DFT results

bare β-Ga2O3 (010) surface, surface Ga atom (bonded to 3 O, and to Cl of the adsorbate; 0.2 Å below the adsorbate-free surface's top heavy atom; one of 2 alike) beside reacted BCl3 (split into BCl2 (on Ga and O) and Cl (on Ga)), coverage = 0.73/nm2
functional: HSE06 ΔSCF on r²SCAN+rVV10 geometries
remark: its lab check passed, but had no case like this; the surface is metastable, as it has a lower form; its calibration, in a metal, may not carry over; other products may be lower
EB(Ga 2p3/2) (adsorbate-free surface E_vac = 0, calibrated to one experimental line): 1123.29 eV